Simulation summary

compound & theory & stacking-fault energy slope [mJ/m² per at.%] & pure-metal stacking-fault energy [mJ/m²] & misfit volume ΔV [Å^3] \\
\hline
Cd in Ru & r2SCAN meta-GGA & -46.977 & 702.062 & 4.972 \\
Zr impurity in Cu & r2SCAN meta-GGA & -1.697 & 51.074 & 11.840 \\
Be in Cu & r2SCAN meta-GGA & -2.204 & 51.074 & -2.802 \\
Li in Ru & r2SCAN meta-GGA & -38.375 & 702.062 & -1.197 \\
Ni impurity in Ti & r2SCAN meta-GGA & -9.368 & 349.498 & -8.672 \\
Ge in Cu & r2SCAN meta-GGA & -5.453 & 51.074 & 3.679 \\
S impurity in Ru & r2SCAN meta-GGA & -48.655 & 702.062 & 1.286 \\
Sn in Ti & r2SCAN meta-GGA & -29.956 & 349.498 & 3.405 \\